Computed values

Crystal & Symmetry & Case & Theory & Remark & Electron affinity [eV] \\
\hline
In2AlAs2Sb & Cm & (010) surface, 8.6 Å film & LDA & - & 4.0 \\
Hf3TiS4Se4 & Pm & sheet, 2 layers & rVV10 & - & 5.5 \\
Pb5Se4Te & Immm & (001) surface, 10.9 Å film & HSE06 & - & 4.3 \\
triclinic copper(II) tungstate (1 1 0) & P-1, #2 & 3.4 Å thick film & r2SCAN & not the ground state & 6.1 \\
K$_{2}$TlVSe$_{4}$ (0 0 1) & I-42m, #121 & 7.6 Å thick film & BEEF-vdW & - & 4.2 \\
BaNCOI (0 0 1) & Pnma, #62 & 17.7 Å thick film & PBEsol & - & 1.5 \\
Pt$_{3}$PdS$_{8}$ & R-3m, #166 & nanosheet, 1L & rev-vdW-DF2 & - & 5.3 \\
Fr$_{2}$Se & - & (110)-cut slab, ~15 Å thick, outermost Fr replaced by Rb & HSE06 & - & 1.8 \\